At the r2SCAN+SOC level, ZnHgTe2 [P3m1, #156] ((11-20)-plane biaxial strain: -1.5%) shows a calculated smallest direct gap of 0.148 eV.
At the MS2 level, MgCd5Se4Te2 [P3m1, #156] shows a calculated smallest direct gap of 0.543 eV.